According to DD-r2SCAN + one-dimensional multiphonon theory with HSE06 coupling, a carbon interstitial defect paired with a fluorine interstitial defect in diamond cubic Si (net spin 1 μB at charge 0 and 0 μB at charge -1) (remark: from an extrapolated curve; other routes probably dominate; such values missed their lab check badly, and real capture can be far faster) has a direct MPE hole capture cross section at 300 K (initial charge -1) of 3.8e-22 cm².

According to HSE06 + one-dimensional multiphonon theory, selenium on the oxygen site in beta-Ga2O3 in C2/m (on the O site with 3 Ga neighbours at a mean 1.91 Å, net spin 1 μB at charge +1 and 0 μB at charge 0) (remark: one charge is never the lowest (negative U); other routes probably dominate; depends on where the coupling is taken; such values missed their lab check badly, and real capture can be far faster) has a direct multiphonon-emission cross section for conduction-band electron capture at 300 K, q = +1 of 1.4e-20 cm², a direct multiphonon-emission cross section for conduction-band electron capture at 150 K, q = +1 of 1e-21 cm², a direct multiphonon-emission cross section for conduction-band electron capture at 450 K, q = +1 of 1.4e-19 cm², a Cn (300 K, direct multiphonon capture, defect charge q = +1 before capture) of 3.1e-13 cm³/s and a thermal activation energy of σn near 300 K, electron capture at q = +1 of 0.14 eV.

At the HISS + one-dimensional multiphonon theory with HSE06 coupling level, tungsten on the hafnium site paired with an oxygen vacancy in monoclinic HfO2 in P21/c (on the O site with 3 Hf neighbours at a mean 2.08 Å, net spin 2 μB at charge +2 and 1 μB at charge +1, in a metastable form at charge +2 and +1) (remark: from an extrapolated curve; other routes probably dominate; such values missed their lab check badly, and real capture can be far faster) shows a direct multiphonon-emission cross section for conduction-band electron capture at 300 K, q = +2 of 1.4e-20 cm².

At the r2SCAN + one-dimensional multiphonon theory with HSE06 coupling level, phosphorus on the nitrogen site paired with a gallium interstitial in hexagonal GaN (net spin 1 μB at charge +2 and 0 μB at charge +1) (remark: one charge is never the lowest (negative U); near or past the s-wave limit, so it only shows fast capture; such values missed their lab check badly, and real capture can be far faster) shows a direct multiphonon-emission cross section for conduction-band electron capture at 300 K, q = +2 of 7.6e-13 cm².